Simulation summary

Mn4VFeAl2 (space group P4/mmm); PET-OMat-S (machine-learned potential) (remark: doubtful: the cell and its end members may not have kept one structure); energy of mixing from Mn2FeAl and Mn2VAl in the Fm-3m structure: -2.104 meV/atom